## In2ZrSe3 in P21/m
DD-r²SCANH with spin-orbit coupling results
calculated band gap: 0.67 eV

## Y9Al5S21 in R3, rhombohedral
r²SCAN, Reuss's bound at 300 K results
Reuss bulk modulus at 300 K by r2SCAN: 63.5 GPa

## Zr2MoO6 in P-1, triclinic, temperature: 300
Boltzmann equation in the hybrid HSE06 results
remark: without scattering by spins
mean lattice thermal conductivity at 300 K by the Boltzmann equation in HSE06: 16.59 W/(m K)
lattice thermal conductivity in its worst direction at 300 K by the Boltzmann equation in HSE06: 11.85 W/(m K)
ratio of the best direction's lattice thermal conductivity to the worst's at 300 K by the Boltzmann equation in HSE06: 1.84

## Sm4RhIn in F-43m, cubic
r²SCAN results
energy of formation: -0.59 eV per atom

## LuAl3C3 in P6_3/mmc, hexagonal
Meep, on r²SCAN with the gap of HSE06 results
wire-grid extinction ratio at 248 nm: 39.1 dB
wire-grid transmittance at 248 nm: 41 %

## Sc8As4Se3 in C2/m
r²SCAN results
bulk modulus: 82 GPa

## TaWN in P4/nmm, tetragonal
r²SCAN+rVV10 results
density: 16.99 g/cm³
energy above competing phases: 70 meV/atom
cohesive energy: 8.06 eV/atom
states at Fermi level: 0.22 per eV per atom

## MgTi3 in P6_3/mmc, hexagonal
r²SCAN results
bulk modulus: 76 GPa